DFT results

Calculations on monoclinic scandium oxyfluoride [P21/c, #14] with r²SCAN+rVV10 yield a mass density of 3.90 g/cm³, an energy relative to the most stable decomposition products of -23 meV/atom and a crystal binding energy relative to isolated atoms of 6.78 eV per atom.